Calculated properties

formula  system  functional  remark  result
wurtzite aluminum nitride  Sr at the Al position (SrAl), charge 0, spin 1/2, about Cs symmetry, nucleus: Al with 4 N at 1.87 to 1.90 Å, 3.19 Å from the atom with the most spin  PBEsol on HSE06 geometries  the isotropic part lacks core polarization  isotropic hyperfine parameter a for ²⁷Al 0.57 MHz; axial part b of the aluminum-27 hyperfine interaction (A∥ = A_iso + 2b) 0.58 MHz
a Si vacancy near the interface of HfO2/SiO2 on Si(110)  2.8 Å into the Si from interface 1, the upper (110) face of Si against SiO2, at a site bonded to 4 Si  HSE06  one site in one model; one charge is only metastable; this method missed its lab check  vertical charge transition level above the Si VBM (charge 0 → -1) 1.59 eV; E(q = -1, geometry of q = 0) − E(q = -1, relaxed geometry) 0.17 eV; vertical charge transition level above the Si VBM (charge -1 → 0) 1.21 eV; E(q = 0, geometry of q = -1) − E(q = 0, relaxed geometry) 0.22 eV; ΔQ = (Σ m_i ΔR_i²)^½ between charge states 0 and -1 2.6 amu^½ Å
initially unpassivated silver (111) surface with sulfur adsorbed to an areal density of 10.4 atoms/nm²  0.86 nm² supercell  r2SCAN+rVV10  a rebuilt layer, which a real surface needn't reach; from a provisional projection  avg. ICOHP(Ag–Ag) of intact backbonds before modification (lifted surface Ag bound to 2 added S) -0.65 eV; post-modification mean ICOHP of intact back-bonds to Ag, for lifted surface Ag bonded to 2 added S -0.34 eV
SiH3SiH2 on Mo(321) in the presence of preadsorbed acac (1.8 ligands/nm²)  1.67 nm² cell, acac: acetylacetonate  optB88-vdW//rev-vdW-DF2  the same calculation in rev-vdW-DF2 missed its lab check on clean surfaces; an adsorbate has partly split; an adsorbed state may be short-lived; the layer has a lower arrangement that the search missed  formation energy relative to SiH4(g) and H2(g) -2.16 eV
W(110)-(2×1) with 0.5 ML of O in threefold hollow sites  surface W atom (bonded to O and 10 W, and to N of the adsorbate; 1.0 Å below the adsorbate-free surface's top heavy atom) beside the adsorbed product of the step SiMe3(NMe2) → SiMe3* + NMe2*, 0.88 nm⁻² coverage  RPBE ΔSCF on r2SCAN+rVV10 geometries  its lab check passed, but had no case like this; the product may have lower forms  W 4f7/2 BE (vs. E_F, one-point calibration to experiment) 31.64 eV; binding energy offset of the tungsten 4f7/2 photoemission peak from the substrate's own peak 0.24 eV
heterogeneous reaction Mo(C6H6)2(gas) + 2 SiHCl3(gas) + 2 H2(gas) → MoSi2(solid) + 2 C6H6(gas) + 6 HCl(gas)  -  r2SCAN+rVV10//rev-vdW-DF2  this method missed its lab check, putting depositions too far uphill  Gibbs free energy change at 200 °C for gaseous reactants and products each at 1 bar -0.27 eV
amorphous oxide with a metal composition of In:Ga:Zn = 2:3:1  O atom (neighbours Ga at 1.82 Å (which has 4 O), Zn at 1.94 Å (4 O), In at 2.13 Å (5 O)), no defects, quench #5, broadening = 1 eV, energy calibrated to expt. ZnO peak  r2SCAN with a full core hole  not checked against measurements; a learned potential made the glass  O K-edge absorption cross section at the 1st of 2 peaks 0.97 Mb; maximum cross-section σ_max of O K-edge absorption peak 2 of 2 0.95 Mb
hydrogen interstitial defect in amorphous In-Sn-Zn oxide of metal composition In:Sn:Zn = 1:1:1  -  HISS  a learned potential made the glass; not checked against measurements; leaves out levels buried in the valence band; some of its traps are shallow in r2SCAN, and may ionise in a larger cell  σ over sites of the occupied KS defect-level energy (q = -1, OH beside two trapped electrons) 0.59 eV